First-principles data

C4 Hf1 Si1 Zr2 (space group #156) was studied in vdW-DF2 (remark: doubtful: it includes the strain energy of another functional's geometry), where its energy of formation equals -0.29 eV per atom. Within r²SCAN, a neutral vacancy on the O sublattice in F4 H4 O2 Rb1 V1 (space group #15) (24-atom simulation cell) is found to have a net spin moment of the cell of 4 μB and a largest spin moment on one atom of 1.607 μB. Substitutional As on the Ge site (site 3 of 3) in Ge3 Rh4 Si1 (space group #6) (site fraction 1/12) was studied in HSE06, where its density of states within about 0.4 eV of the Fermi level equals 0.280 states/eV per atom. Within r²SCAN+rVV10, O substituting for F in SrY2F8 (space group P4/mmm) (1 in 24) (remark: doubtful) is found to have a computed widest gap near the Fermi level of 4.244 eV.